Calculated properties

the study of doping limits (r2SCAN+rVV10, against HSE06's band edges) run on Cu2S3 (space group C2) finished: p-type doping limit above the valence-band top = -0.98 eV, n-type doping limit below the conduction-band bottom = 0.47 eV
the study of doping limits (r2SCAN+rVV10, against HSE06's band edges) run on WSi2N4 (space group P63/mmc) finished: p-type doping limit above the valence-band top = -1.33 eV, n-type doping limit below the conduction-band bottom = 0.27 eV
the study of doping limits (r2SCAN+rVV10, against HSE06's band edges) run on Nb2SiTe4 (space group P21/c) finished: p-type doping limit above the valence-band top = -1.13 eV, n-type doping limit below the conduction-band bottom = -0.64 eV
the study of doping limits (r2SCAN, against HSE06's band edges) run on Y5AgSe8 (space group C2/m) finished: p-type doping limit above the valence-band top = 0.68 eV, n-type doping limit below the conduction-band bottom = 0.55 eV, lower doping limit = 0.55 eV
the study of doping limits (r2SCAN+rVV10, against HSE06's band edges) run on Ga2TeSe (space group R3m) finished: p-type doping limit above the valence-band top = -0.93 eV
the study of doping limits (r2SCAN, against HSE06's band edges) run on AgMgZnAlO4 (space group Pc) finished: p-type doping limit above the valence-band top = 0.94 eV, n-type doping limit below the conduction-band bottom = 0.52 eV, lower doping limit = 0.52 eV
the study of doping limits (r2SCAN, against HSE06's band edges) run on Mg7Ru2O9 (space group P-31m) finished: p-type doping limit above the valence-band top = -3.68 eV, n-type doping limit below the conduction-band bottom = 3.47 eV
the study of doping limits (r2SCAN, against HSE06's band edges) run on wurtzite-derived Zn2PN3 finished: p-type doping limit above the valence-band top = 0.45 eV, n-type doping limit below the conduction-band bottom = 0.71 eV
the study of doping limits (r2SCAN, against HSE06's band edges) run on ordered In1.5Al0.5O3 (space group Pna21) finished: p-type doping limit above the valence-band top = 1.56 eV, n-type doping limit below the conduction-band bottom = -1.27 eV
the study of doping limits (r2SCAN, against HSE06's band edges) run on Dy2Ge2O7 (space group Fd-3m) finished: p-type doping limit above the valence-band top = 1.30 eV, n-type doping limit below the conduction-band bottom = 0.76 eV
the study of doping limits (r2SCAN+rVV10, against HSE06's band edges) run on Nb2MoSiTe6 (space group Pnma) finished: p-type doping limit above the valence-band top = 0.03 eV, n-type doping limit below the conduction-band bottom = 0.44 eV
the study of doping limits (r2SCAN, against HSE06's band edges) run on wurtzite ZnS (space group P63mc) finished: p-type doping limit above the valence-band top = -0.44 eV, n-type doping limit below the conduction-band bottom = 0.20 eV
the study of doping limits (r2SCAN, against HSE06's band edges) run on Zn4PoTe2Se (space group I-4) finished: p-type doping limit above the valence-band top = -0.32 eV, n-type doping limit below the conduction-band bottom = -0.06 eV
the study of doping limits (r2SCAN, against HSE06's band edges) run on Al2SiTe (space group I-42d) finished: p-type doping limit above the valence-band top = 0.48 eV, n-type doping limit below the conduction-band bottom = 0.04 eV
the study of doping limits (r2SCAN, against HSE06's band edges) run on Sr11Pb4Ti10O35 (space group P1) finished: p-type doping limit above the valence-band top = 0.70 eV, n-type doping limit below the conduction-band bottom = 0.54 eV
the study of doping limits (r2SCAN, against HSE06's band edges) run on Pr2OBr2 (space group P-4m2) finished: p-type doping limit above the valence-band top = -0.34 eV, n-type doping limit below the conduction-band bottom = -1.13 eV